Calculated properties

IGZO [P2/m, #10], indium monovacancy next to a tin atom occupying an indium lattice site (V_In–Sn_In), Ga and Zn ordered in rows, charge -1, spin 1/2, on the In site with 6 O at a mean 2.19 Å and the In site with 6 O at a mean 2.19 Å, about C1 symmetry, nucleus: In with 6 O at 2.09 to 2.27 Å, 2.23 Å from the atom with the most spin; hybrid DFT (HSE06) (remark: the isotropic part lacks core polarization); isotropic ¹¹⁵In hyperfine coupling a: -75.6 MHz; axial ¹¹⁵In hyperfine coupling b (A∥ = a + 2b): -2.14 MHz
bixbyite indium sesquioxide [Ia-3, #206], iron atom occupying an indium lattice site (Fe_In), charge +2, spin 3/2, on the In site with 6 O at a mean 2.18 Å, about S6 symmetry, nucleus: In with 6 O at 2.11 to 2.25 Å, 3.84 Å from the atom with the most spin, mean of 6 alike; r2SCAN on HSE06 geometries (remark: the isotropic part lacks core polarization); isotropic ¹¹⁵In hyperfine coupling a: 8.07 MHz; axial ¹¹⁵In hyperfine coupling b (A∥ = a + 2b): 0.44 MHz
zinc-blende InP [F-43m], vacancy of In, charge -2, spin 1/2, about C3v symmetry, nucleus: In with 4 P at 2.53 to 2.60 Å, 6.37 Å from the atom with the most spin, mean of 3 alike; r2SCAN on HSE06 geometries (remark: the isotropic part lacks core polarization; in a test radical the isotropic part was over 25% off the all-electron value); isotropic ¹¹⁵In hyperfine coupling a: 30.8 MHz; axial ¹¹⁵In hyperfine coupling b (A∥ = a + 2b): 3.69 MHz